Computed values

According to TM, Cu3AgN4C4O4 (P-1) (remark: doubtful: it includes the strain energy of another functional's geometry) has an energy of mixing from AgNCO and CuNCO in the Cmcm structure of -2.187 meV/atom.